{"formula": "Ca₂InN", "sg": "Cmcm", "xc": "phonons alone in r2SCAN, at 300 K", "electron MFP at 300 K from r²SCAN [nm]": 3.8}
{"formula": "Ti4SiC2O", "sg": "P63/mmc", "xc": "phonons alone in r2SCAN, at 300 K", "electron MFP at 300 K from r²SCAN [nm]": 5.2}
{"formula": "V2Be3Si", "sg": "R-3m", "xc": "phonons alone in r2SCAN, at 300 K", "electron MFP at 300 K from r²SCAN [nm]": 40.5}
{"formula": "ZrBeSi", "sg": "P63/mmc", "xc": "phonons alone in r2SCAN, at 300 K", "electron MFP at 300 K from r²SCAN [nm]": 31.4}
{"formula": "Mg₂AgB₃", "sg": "Cmcm", "xc": "phonons alone in r2SCAN, at 300 K", "electron MFP at 300 K from r²SCAN [nm]": 16.2}
{"formula": "SmLu₂Bi₃", "sg": "P-3m1", "xc": "phonons alone in r2SCAN, at 300 K", "electron MFP at 300 K from r²SCAN [nm]": 29.8}
{"formula": "DyPdCuSi₂", "sg": "I-4m2", "xc": "phonons alone in r2SCAN, at 300 K", "electron MFP at 300 K from r²SCAN [nm]": 11.9}
{"formula": "YIn₆HfO₁₂", "sg": "R-3", "xc": "phonons alone in r2SCAN, at 300 K", "electron MFP at 300 K from r²SCAN [nm]": 17.4}
{"formula": "Zr₂Nb₂Zn", "sg": "I4/mmm", "xc": "phonons alone in r2SCAN, at 300 K", "electron MFP at 300 K from r²SCAN [nm]": 2.2}
{"formula": "Y₂BiO", "sg": "P4/nmm", "xc": "phonons alone in r2SCAN, at 300 K", "electron MFP at 300 K from r²SCAN [nm]": 4.8}
{"formula": "MgSn₃Sb₄", "sg": "Pm-3m", "xc": "phonons alone in r2SCAN, at 300 K", "electron MFP at 300 K from r²SCAN [nm]": 3.5}
{"formula": "half-Heusler MgCuSn", "xc": "phonons alone in r2SCAN, at 300 K", "electron MFP at 300 K from r²SCAN [nm]": 19.1}
{"formula": "Li₂PdGa", "sg": "F-43m", "xc": "phonons alone in r2SCAN, at 300 K", "electron MFP at 300 K from r²SCAN [nm]": 9.9}
{"formula": "ScZr₂N₃", "sg": "Immm", "xc": "phonons alone in r2SCAN, at 300 K", "electron MFP at 300 K from r²SCAN [nm]": 7.8}
{"formula": "Zr8B12SeS", "sg": "P-6m2", "xc": "phonons alone in r2SCAN, at 300 K", "electron MFP at 300 K from r²SCAN [nm]": 30.6}
{"formula": "rock-salt ZrC", "xc": "phonons alone in r2SCAN, at 300 K", "electron MFP at 300 K from r²SCAN [nm]": 20.5}